Calculated properties

Formula	Space group	Case	Theory	Remark	Substitution energy E_sub [eV]
Ta3Cu	No. 223	Nb(Ta) defect, sublattice concentration 1/24	r2SCAN-L	doubtful: it includes the strain energy of another functional's geometry	-0.10
Chevrel-phase Mo3Se4	-	Cd(Mo) defect, sublattice concentration 1/12	PET-OMat-S (machine-learned potential)	-	1.83
SrTa4O11	No. 182	Pd(Ta) defect (site 1 of 2), sublattice concentration 1/8	HSE06	doubtful: it includes the strain energy of another functional's geometry	12.30
Nb4ZnC2P	No. 187	Ga(Zn) defect, sublattice concentration 1/4	SevenNet-l3i5 (machine-learned potential)	-	-0.69